Simulation summary

According to r2SCAN meta-GGA, Hf on B's site in Al7BN8 (space group Cm) (an ordered alloy) has a distance from the Hf atom to its nearest neighbour, N (charge +1) of 2.03 Å, a displacement of the Hf atom from the lattice site (charge +1) of 0.17 Å, a distance from the Hf atom to its nearest neighbour, N (charge 0) of 2.07 Å and a displacement of the Hf atom from the lattice site (charge 0) of 0.32 Å.
According to r2SCAN meta-GGA, Hf on Al's site in GaAl7N8 (space group Cm) (an ordered alloy, on the 4b site with 4 N neighbours at a mean 1.89 Å) has a distance from the Hf atom to its nearest neighbour, N (charge 0) of 2.03 Å and a displacement of the Hf atom from the lattice site (charge 0) of 0.17 Å.
At the DD-RSH-CAM level, hafnium replacing boron in hexagonal boron nitride shows a distance from the Hf atom to its nearest neighbour, N (charge -2) of 2.01 Å and a displacement of the Hf atom from the lattice site (charge -2) of 1.10 Å.
According to DD-RSH-CAM, hafnium replacing silicon in α-silicon nitride (substitutional on Wyckoff letter c (multiplicity 6), nitrogen coordination number 4, mean neighbour distance 1.74 Å) (remark: this charge state isn't settled) has a distance from the Hf atom to its nearest neighbour, N (charge -2) of 2.02 Å, a displacement of the Hf atom from the lattice site (charge -2) of 0.25 Å, a distance from the Hf atom to its nearest neighbour, N (charge -3) of 2.05 Å, a displacement of the Hf atom from the lattice site (charge -3) of 0.33 Å, a distance from the Hf atom to its nearest neighbour, N (charge -4) of 2.09 Å and a displacement of the Hf atom from the lattice site (charge -4) of 0.56 Å.